| Formula | Space group | System | Method | Remark | Substitutional energy [eV] |
|---|---|---|---|---|---|
| Ba3Cr2S6 | R-3c | Cs substituting for Ba, 1 in 12 | HSE06 hybrid DFT | not the ground state; doubtful: it includes the strain energy of another functional's geometry | 3.72 |
| pentatantalum trisilicide (Ta5Si3) | Fmmm | Cd(Ta) center (4-fold site), 1/20 substitution | MS0 | doubtful: it includes the strain energy of another functional's geometry | 3.18 |
| Al2PdLa2 | C2/m | Ga(Al) center (4-fold site), 1/12 substitution | r2SCAN meta-GGA | - | -0.21 |
| Ge3Si | Pmma | Ga substituting for Ge (site 3 of 3), 1 in 24 | DFT-LDA | doubtful: it includes the strain energy of another functional's geometry | 0.36 |
| ordered Mg0.25Hg0.75S | P-43m | In(Mg) center, 1/4 substitution | PET-OMAD-S (machine-learned potential) | - | 1.51 |
| chalcopyrite ZnSnAs2 | I-42d | In substituting for Zn, 1 in 8 | HSE06 hybrid DFT | doubtful: it includes the strain energy of another functional's geometry | 0.95 |
| ordered InAs0.875Sb0.125 | P-4m2 | Si(In) center (next to 3 As and 1 Sb), 1/16 substitution | MACE-MPA-0 (machine-learned potential) | - | 1.04 |
| PtRhGe | F-43m | Ni(Rh) center, 1/8 substitution | HSE06 hybrid DFT | - | 0.69 |